Simulation summary

Formula & Space group & Case & Method & Remark & Result \\
\hline
BiGaSe3 & P-1, No. 2 & neutral Ga vacancy defect, 30-atom cell & HSE12s & - & calculated widest DOS gap near the Fermi level EF 0.950 eV; calculated occupied-unoccupied gap 0.112 eV; max. atomic spin moment ms 0.375 μB \\
TaIr3 & R-3m, No. 166 & (0001) facet, 4.5 Å film & HSE & - & calculated band gap 0.00 eV \\
Cu3VSe2Te2 & Cmm2 & P substituting for Te, 1 in 8 & r²SCAN & - & substitution energy 0.69 eV \\
Ti3VAl2C2 & P-3m1 & P substituting for C (site 3 of 3), 25% P & GGA-PBEsol & - & density of electronic states g(E) within roughly 0.4 eV on either side of the Fermi level 0.508 states/eV per atom \\
HfTaS2Se2 & C2/m, No. 12 & Br substitutional on S, 1 in 12 & DFT-LDA & doubtful: it includes the strain energy of another functional's geometry & substitution energy -0.31 eV \\
Pb3O4 & Pbam & P substituting for O (3-fold site), 1 in 16 & GGA-PBEsol & - & substitution energy 3.99 eV \\
Mo2STe3 & - & isolated sheet & HSE & doubtful & IP 5.62 eV \\
La6HfSc2 & Immm, No. 71 & - & HSE & doubtful: it includes the strain energy of another functional's geometry & mixing energy relative to La2Sc and La2Hf in the Immm structure -2.863 meV/atom \\